Compound; Symmetry; Method; Result
YRh3As; I4mm; r2SCAN meta-GGA; "bare plasma frequency ωpl 3.43 eV; √⟨v_F²⟩ 4.18 ×10⁵ m/s; ρ0 × λ 18.2 ×10⁻¹⁶ Ω m²; minimum unscreened plasma frequency 3.41 eV; largest intraband plasma frequency 3.46 eV; figure of merit ρλ along the optimal transport axis 17.9 ×10⁻¹⁶ Ω m²"
TiPt14Cu; P4/mmm; r2SCAN meta-GGA; "bare plasma frequency ωpl 4.60 eV; √⟨v_F²⟩ 3.17 ×10⁵ m/s; ρ0 × λ 8.23 ×10⁻¹⁶ Ω m²; minimum unscreened plasma frequency 4.17 eV; largest intraband plasma frequency 4.81 eV; figure of merit ρλ along the optimal transport axis 7.77 ×10⁻¹⁶ Ω m²"
WNi4Pt; F-43m; r2SCAN meta-GGA; "bare plasma frequency ωpl 3.37 eV; √⟨v_F²⟩ 2.64 ×10⁵ m/s; ρ0 × λ 12.1 ×10⁻¹⁶ Ω m²; transport spin polarisation 1 %"
Na3Cr2USe6; C2/m; r2SCAN meta-GGA; "bare plasma frequency ωpl 0.41 eV; √⟨v_F²⟩ 1.42 ×10⁵ m/s; ρ0 × λ 447 ×10⁻¹⁶ Ω m²; minimum unscreened plasma frequency 0.33 eV; largest intraband plasma frequency 0.45 eV; figure of merit ρλ along the optimal transport axis 407 ×10⁻¹⁶ Ω m²"